We ran HSE12s on Hf4TiMo intermetallic (Amm2) (at a pressure of 4 GPa) and found that its calculated band gap is 0.00 eV.
We ran r2SCAN on W5Te8 (C2/m) (-1.5% uniaxial strain along [001]) and found that its lattice constant a is 12.46 Å, its lattice constant b is 7.808 Å, its lattice constant c is 8.779 Å, its density is 10.36 g/cm³, its mean distance to the nearest neighbour is 2.675 Å and its shortest distance from W to its first shell of neighbours is 2.646 Å.
When Y2CoIn8 intermetallic (P4/mmm) is calculated with r2SCAN, the elastic constant C33 is 116.8 GPa, the elastic constant C44 is 29.85 GPa, the Poisson's ratio (Hill average) is 0.286, the longitudinal speed of sound in a polycrystal is 3.875 km/s, the transverse speed of sound in a polycrystal is 2.123 km/s and the elastic Debye temperature is 248.0 K.
We ran B1WC on the cadmium calcium oxide Cd3CaO4 (Cmmm) ((001) in-plane biaxial strain of -0.5%) and found that its calculated smallest direct gap is 1.362 eV.